Computed values

| Compound | Space group | Case | Functional | Result |
|---|---|---|---|---|
| orthorhombic Ti2GaGe3 (titanium gallium germanide) | Amm2 | +0.8% biaxial strain in the (001) plane | r2SCAN+SOC | calculated band gap 0.00 eV |
| orthorhombic Zr2Zn3Si (zirconium zinc silicide) | Pmm2 | - | r2SCAN | lowest optical phonon at the zone centre (negative if imaginary) 92.78 cm⁻¹ |